First-principles data

Within r²SCAN+rVV10 on rev-vdW-DF2 geometries, an ordered monolayer of C6H6O (R-OH → RO* + ½ H2, R = phenyl) on Ru(0001) (clean surface) (surface density 3.17 molecules per nm², 1 in each cell) (remark: this kind of calculation missed its lab check; such changes were mostly too negative; a ring has leant over, and binds through its carbons) is found to have a coating-induced work function change of -1.42 eV. An ordered monolayer of the carboxylic acid C7H6O2 (R-COOH → RCOO* + H*, R = phenyl, H* on a surface anion) on bare RuO2(110) surface (surface density 2.55 molecules per nm², 1 in each cell) was studied in rev-vdW-DF2 (remark: this kind of calculation missed its lab check; r2SCAN+rVV10's magnetism here may be an artefact; such changes were mostly too negative; without spin, though the layer may be magnetic), where its coating-induced work function change equals -1.38 eV. Within rev-vdW-DF2, an ordered monolayer of the amine C6H7N (R-NH2 → RNH2*, R = phenyl) on bare Rh(111) (4.6 molecules per nm², 2 per cell) (remark: this kind of calculation missed its lab check; such changes were mostly too negative; not every molecule is bonded to the surface) is found to have a coating-induced work function change of -1.87 eV. Within BEEF-vdW on rev-vdW-DF2 geometries, an ordered monolayer of the carboxylic acid C8H8O2 (R-COOH → RCOO* + ½ H2, R = benzyl) on bare NiAl(110) (3.46 molecules per nm², 2 per cell) (remark: this kind of calculation missed its lab check; such changes were mostly too negative) is found to have a coating-induced work function change of -1.35 eV. Within rev-vdW-DF2, an ordered monolayer of the carboxylic acid C12H24O3 (R-COOH → RCOO* + H*, R = 11-hydroxyundecyl, H* on a surface anion) on bare AlN(10-10) (4.32 molecules per nm², 2 per cell) (remark: this kind of calculation missed its lab check; such changes were mostly too negative) is found to have a Φ_coated − Φ_uncoated (step in E_vac at zero band bending) of -0.47 eV. An ordered monolayer of the carboxylic acid C13H23F3O2 (R-COOH → RCOO* + H*, R = 12,12,12-trifluorododecyl, H* on a surface anion) on bare wurtzite ZnO(10-10) (2.39 molecules per nm², 2 per cell) was studied in r²SCAN+rVV10 on rev-vdW-DF2 geometries (remark: this kind of calculation missed its lab check; such changes were mostly too negative), where its Φ_coated − Φ_uncoated (step in E_vac at zero band bending) equals -0.63 eV. An ordered monolayer of the alkyne C10H18 (R-C≡CH → RCC* + ½ H2, R = octyl) on bare Pt(111) (4.28 molecules per nm², 2 per cell) was studied in r²SCAN+rVV10 on rev-vdW-DF2 geometries (remark: this kind of calculation missed its lab check; such changes were mostly too negative), where its coating-induced work function change equals -2.54 eV. Within BEEF-vdW on rev-vdW-DF2 geometries, an ordered monolayer of the carboxylic acid C11H5F17O2 (R-COOH → RCOO* + ½ H2, R = 1H,1H,2H,2H-perfluorodecyl) on Co(0001) (clean surface) (surface density 3.81 molecules per nm², 2 in each cell) (remark: this kind of calculation missed its lab check; such changes were mostly too negative) is found to have a coating-induced work function change of 0.87 eV. An ordered monolayer of the aminosilane C16H37NSi (O-H* + R-SiMe2(NMe2) → O-SiMe2R* + HNMe2, R = dodecyl) on Si(111), with one OH on each top Si atom (2.23 molecules per nm², 2 per cell) was studied in rev-vdW-DF2 (remark: this kind of calculation missed its lab check; such changes were mostly too negative), where its Φ_coated − Φ_uncoated (step in E_vac at zero band bending) equals -0.20 eV. An ordered monolayer of the carboxylic acid C12H25NO2 (R-COOH → RCOO* + ½ H2, R = 11-aminoundecyl) on bare TiN(100) surface (surface density 4.48 molecules per nm², 2 in each cell) was studied in BEEF-vdW on rev-vdW-DF2 geometries (remark: this kind of calculation missed its lab check; such changes were mostly too negative), where its coating-induced work function change equals -0.56 eV. Within optB88-vdW on rev-vdW-DF2 geometries, an ordered monolayer of the amine C12H27N (R-NH2 → RNH2*, R = dodecyl) on bare TiC(100) surface (surface density 3.57 molecules per nm², 1 in each cell) (remark: this kind of calculation missed its lab check; such changes were mostly too negative; noisy by about 0.05 eV) is found to have a coating-induced work function change of -2.00 eV. An ordered monolayer of the carboxylic acid C19H38O2 (R-COOH → RCOO* + ½ H2, R = octadecyl) on bare Cu(110) (3.72 molecules per nm², 1 per cell) was studied in rev-vdW-DF2 (remark: this kind of calculation missed its lab check; such changes were mostly too negative; a thicker slab binds a little more weakly), where its coating-induced work function change equals -0.31 eV. Within optB88-vdW on rev-vdW-DF2 geometries, an ordered monolayer of C6H6O (R-OH → RO* + ½ H2, R = phenyl) on Ta(110) (clean surface) (surface density 5.21 molecules per nm², 2 in each cell) (remark: this kind of calculation missed its lab check; such changes were mostly too negative; noisy by about 0.05 eV) is found to have a coating-induced work function change of -1.98 eV. An ordered monolayer of the amine C4H11N (R-NH2 → RNH2*, R = butyl) on Re(0001) (clean surface) (surface density 4.36 molecules per nm², 2 in each cell) was studied in optB88-vdW on rev-vdW-DF2 geometries (remark: this kind of calculation missed its lab check; such changes were mostly too negative; noisy by about 0.05 eV), where its coating-induced work function change equals -2.79 eV. An ordered monolayer of the carboxylic acid C11H5F17O2 (R-COOH → RCOO* + H*, R = 1H,1H,2H,2H-perfluorodecyl, H* on a surface anion) on bare hexagonal La2O3(0001) (2.49 molecules per nm², 1 per cell) was studied in BEEF-vdW on rev-vdW-DF2 geometries (remark: this kind of calculation missed its lab check; such changes were mostly too negative; includes a rearrangement of the surface), where its Φ_coated − Φ_uncoated (step in E_vac at zero band bending) equals 0.52 eV. Within optB88-vdW on rev-vdW-DF2 geometries, an ordered monolayer of the thiol C11H24OS (R-SH → RS* + ½ H2, R = 11-hydroxyundecyl) on bare RuAl(110) surface (surface density 5.32 molecules per nm², 2 in each cell) (remark: this kind of calculation missed its lab check; r2SCAN+rVV10's magnetism here may be an artefact; such changes were mostly too negative; noisy by about 0.05 eV) is found to have a coating-induced work function change of -0.09 eV. Within BEEF-vdW on rev-vdW-DF2 geometries, an ordered monolayer of the thiol C12H23F3S (R-SH → RS* + H*, R = 12,12,12-trifluorododecyl, H* on a surface anion) on uncoated rutile-phase TiO2(110) (surface density 3.92 molecules per nm², 3 in each cell) (remark: this kind of calculation missed its lab check; sensitive to the slab's thickness; such changes were mostly too negative; not every molecule is bonded to the surface; protons moved, so the layer isn't quite the equation's product) is found to have a Φ_coated − Φ_uncoated (step in E_vac at zero band bending) of 1.36 eV. An ordered monolayer of the thiol C12H10S (R-SH → RS* + ½ H2, R = biphenyl-4-yl) on Al(111) (clean surface) (surface density 4.15 molecules per nm², 2 in each cell) was studied in r²SCAN+rVV10 on rev-vdW-DF2 geometries (remark: this kind of calculation missed its lab check; such changes were mostly too negative; a thicker slab binds a little more weakly), where its coating-induced work function change equals -0.80 eV. An ordered monolayer of the phosphonic acid C18H39O3P (R-PO(OH)2 → RPO3H* + ½ H2, R = octadecyl) on bare Pd(111) (5.09 molecules per nm², 1 per cell) was studied in BEEF-vdW on rev-vdW-DF2 geometries (remark: this kind of calculation missed its lab check; r2SCAN+rVV10's magnetism here may be an artefact; such changes were mostly too negative), where its coating-induced work function change equals -1.42 eV. An ordered monolayer of the aminosilane C10H16F9NSi (O-H* + R-SiMe2(NMe2) → O-SiMe2R* + HNMe2, R = 1H,1H,2H,2H-perfluorohexyl) on 4H-SiC(0001):OH, with a 1:1 ratio of OH to top-layer Si atoms (surface density 2.04 molecules per nm², 1 in each cell) was studied in BEEF-vdW on rev-vdW-DF2 geometries (remark: this kind of calculation missed its lab check; on the hexagonally stacked one of this polytype's two terraces; such changes were mostly too negative; the uncoated slab has two close forms, which differ in work function), where its Φ_coated − Φ_uncoated (step in E_vac at zero band bending) equals 0.53 eV. Within BEEF-vdW on rev-vdW-DF2 geometries, an ordered monolayer of the phosphonic acid C11H23O3P (R-PO(OH)2 → RPO3H* + ½ H2, R = undec-10-enyl) on bare Ag(111) (3.47 molecules per nm², 1 per cell) (remark: this kind of calculation missed its lab check; such changes were mostly too negative) is found to have a coating-induced work function change of -0.19 eV. Within r²SCAN+rVV10 on rev-vdW-DF2 geometries, an ordered monolayer of the phosphonic acid C12H27O3P (R-PO(OH)2 → RPO3H* + H*, R = dodecyl, H* on a surface anion) on bare GaN(10-10) (4.06 molecules per nm², 2 per cell) (remark: this kind of calculation missed its lab check; such changes were mostly too negative; protons moved, so the layer isn't quite the equation's product) is found to have a Φ_coated − Φ_uncoated (step in E_vac at zero band bending) of 0.63 eV. Within BEEF-vdW on rev-vdW-DF2 geometries, an ordered monolayer of the carboxylic acid C11H5F17O2 (R-COOH → RCOO* + ½ H2, R = 1H,1H,2H,2H-perfluorodecyl) on bare CoSi2(111), ending in a Si-Co-Si trilayer (surface density 3.28 molecules per nm², 2 in each cell) (remark: this kind of calculation missed its lab check; such changes were mostly too negative) is found to have a coating-induced work function change of -0.28 eV. Within BEEF-vdW on rev-vdW-DF2 geometries, an ordered monolayer of the silanetriol C8H20O3Si (O-H* + R-Si(OH)3 → O-Si(OH)2R* + H2O, R = octyl) on α-quartz SiO2(10-10) with 7.6 vicinal silanols per nm² (surface density 3.82 molecules per nm², 1 in each cell) (remark: this kind of calculation missed its lab check; such changes were mostly too negative; the silanes aren't cross-linked) is found to have a Φ_coated − Φ_uncoated (step in E_vac at zero band bending) of -0.35 eV.